GGA-PBE gives V₂Mo₂Ge₃Si₅ in #38 a calculated band-gap energy of 0.0 eV.
PET-MAD-S 1.6 (machine-learned potential) predicts that BeZnSeTe in P3m1 has a B_0 of 56 GPa.
r2SCAN+rVV10 predicts that GeInSb₃S₇ in #156 has an electron effective mass of 0.25 m₀.
rev-vdW-DF2 predicts that NbSn3Se8 in P-6m2 (+2.4% uniaxial strain along [11-20], other dimensions held) has a near-Fermi-level density of states (DOS, window half-width ≈ 0.4 eV) of 0.466 states/eV per atom.